{"formula": "model SiOCH: methylated a-SiO2, 2.8 Si-CH3 nm⁻², 1.4 OH nm⁻²", "case": "bis(ethylcyclopentadienyl)ruthenium adsorbed on a full inhibitor layer of benzoic acid (bound by PhCOOH + OH* → C7H5O2* + H2O; 0.7 per nm²), simulation cell cross-section 1.45 nm²", "xc": "optB88-vdW//r²SCAN+rVV10", "remark": "not checked against measurements; one patch of a glass that a learned potential made; the slab may have a lower form", "molecular ΔE_ads (negative for binding) [eV]": -1.11}